Simulation summary

O vacancy with added 2 F near the interface of SiO2 on Si0.75Ge0.25(001) strained to Si, 0.3 Å deep in Si0.75Ge0.25, measured from interface 1; HSE06 (remark: one site in one model; one charge is only metastable; includes a wider rearrangement of the stack; this method missed its lab check); defect transition level (+2/+1) above EV of Si0.75Ge0.25 -0.04 eV; defect transition level (+2/0) above EV of Si0.75Ge0.25 -0.74 eV; defect transition level (+1/0) above EV of Si0.75Ge0.25 -1.44 eV